Computed values

Within r²SCAN+rVV10, the reaction C6H17N2Si* + H2 → SiMe2(NMe2)2 + H* at a full inhibitor layer of bis(dimethylamino)dimethylsilane (bound by SiMe2(NMe2)2 → SiC6H17N2* + ½ H2; 2.0 per nm²) on Mo(110) (clean surface) (1.54 nm² of surface per supercell) is found to have a net Bader charge of the reacting C atom at the TS of -1.03 e.
Within BEEF-vdW on rescaled rev-vdW-DF2 geometries, H in place of one Rh atom in the top plane of the Rh(111) surface (H sits at the side of the vacancy, whose formation is included) (remark: the same calculation in rev-vdW-DF2 missed its lab check on pure metals) is found to have a substitution energy (H taken from gaseous ½ H2, Rh returned to solid Rh) of 0.92 eV and a seg. energy (ref. like site at depth 4.3 Å, negative favors this site) of -1.06 eV.
Within rev-vdW-DF2, Ni(111) with adsorbed CH₃C(O)₂CHC(CH₃)O (remark: some starts fell apart, so it may be short-lived) is found to have a closest C(ads)–Ni(surf) contact of 2.04 Å, a closest O(ads)–Ni(surf) contact of 1.92 Å, a longest C–C bond in the adsorbed species of 1.56 Å and a r_max(C–O), adsorbate-internal bonds of 1.47 Å.
the reaction in which ClO⁻ in water oxidizes the silicon–silicon bond of the Si model cluster Si(SiH₃)F₂-SiH₃ (3 additional explicit water molecules, 1 M etchant, stepwise oxidation) was studied in ωB97M-V/C-PCM//B3LYP-D4 (remark: this method missed its lab check; no saddle was found, so a constrained structure stands in for it), where its first transition-state free energy referenced to the reactants at infinite separation (silicon–oxygen bond formation, 25 °C) equals 32.2 kJ mol⁻¹.
Within LAK on r²SCAN geometries, a Zn atom (neighbours O at 1.96, 1.97, 2.02 and 2.11 Å; nearest metal Zn at 2.99 Å; 4.05 Å from the defect) at an O vacancy (charge +1; the missing O was bonded to 1 In, 1 Ga and 1 Zn; nearest metals In at 1.8 Å, Zn at 2.0 Å, Ga at 2.8 Å, In at 3.6 Å and Zn at 4.0 Å) in amorphous InGaZnO4 of low density (4.75 g/cm³) (remark: not checked against measurements; a learned potential made the glass; the isotropic part lacks core polarization; this form is never the stable one in HSE06) is found to have an a_iso(⁶⁷Zn) of -6.3 MHz, a smallest-magnitude principal value of the ⁶⁷Zn hyperfine tensor of -6.1 MHz, a principal ⁶⁷Zn hyperfine coupling constant of intermediate magnitude of -6.3 MHz and a largest-magnitude principal component of the zinc-67 hyperfine interaction of -6.6 MHz.
Within DLPNO-CCSD(T)/CBS//B3LYP-D4 plus ωB97M-V/SMD solvation with no outer waters and a literature proton hydration energy, the aqueous-phase deprotonation step [SnF₂(OH)₂(H₂O)₂] → [SnF₂(OH)₃(H₂O)]⁻ + H⁺ (remark: the same calculation in ωB97M-V/SMD missed its lab check; the method's mean absolute error on like measurements is 4.4 log units) is found to have a pKa (25 °C) of 3.3.
the gas-phase ion-pair formation e⁻ + RuBr2(CO)3 → RuBr(CO)3⁺ + Br⁻ + e⁻ was studied in PBE0-D3(BJ)//ωB97X-D3(BJ) (remark: not checked against measurements), where its thermodynamic threshold energy at 0 K equals 7.23 eV.
A Ga atom (bonded to 4 O at 1.78 to 1.90 Å) in amorphous In-Ga-Zn oxide (In:Ga:Zn = 1:1:2) (defect-free, quenched sample 1) was studied in r²SCAN with semicore states (remark: such values missed their lab check; a learned potential made the glass), where its ⁷¹Ga C_Q equals -24.8 MHz.
the gas-phase reaction SiH3(NSi2H6) + H2O → SiH3(OH) + disilazane (NSi2H6: disilylamido) was studied in ωB97M-V//PBE0-D3(BJ) (remark: not checked against measurements), where its enthalpy of reaction at 298 K equals -23.8 kJ mol⁻¹, its Gibbs free energy change of the reaction at 298 K and 1 bar equals -31 kJ mol⁻¹, its Gibbs free energy change of the reaction at 500 K and 1 bar equals -35 kJ mol⁻¹ and its Gibbs free energy change of the reaction at 700 K and 1 bar equals -40 kJ mol⁻¹.
a freestanding HfO₂ membrane with (001) faces and 8 cation layers, derived from the tetragonal P42/nmc polymorph (hkl relative to a 3.6 Å × 3.6 Å × 5.2 Å cell, unpassivated) was studied in r²SCAN+rVV10 (remark: not checked against measurements), where its surface stress σ_s parallel to the 5.04 Å side of the cell (+ tensile, − compressive) equals 2.15 N/m, its surface stress perpendicular to the 5.04 Å cell edge (tensile positive) equals 2.15 N/m and its shear surface stress along the 5.04 Å cell edge (absolute value) equals 6.17 N/m.
Within r²SCAN+rVV10, the etch step (*Si)CF3 → *SiF + CF2(g) (CF2 leaving; once the site has reacted with 2 F2; C in place of the reacting Si atom) on Si(100)-(2×1), with one F on each dimer atom (1.18 nm² cell) (remark: its k-points omit Γ, so the gap may be too wide; may include the relief of strain in an etched pit; other bonds change too) is found to have a highest occupied eigenvalue of the reacted slab, referenced to the vacuum level, with no gas-phase products present of -6.84 eV and a bottom of the slab's unoccupied states relative to vacuum at the end of the step, with any evolved gas removed of -5.28 eV.
Within RPBE on r²SCAN geometries, shear displacement of 1/3[21̄1̄0] across the (011̄0) slip plane in hexagonal MoC [P6̄m2] (remark: not checked against measurements) is found to have an unstable stacking-fault energy, relaxed only along the normal of 3879 mJ/m².